Calculated properties

At the rev-vdW-DF2 level, an adsorbed rhenium cluster of 3 atoms on single-layer MoTe2 (best structure from the search, no reaction with the substrate) (remark: the same calculation in r2SCAN+rVV10 missed its lab check; rests on an intact structure that is metastable against reacting with the surface; a cluster changed between flat and heaped in this method; the flat form isn't level) shows an energy per atom relative to the bulk metal of 4.21 eV and a binding energy per atom against free atoms (positive if bound) of 3.88 eV.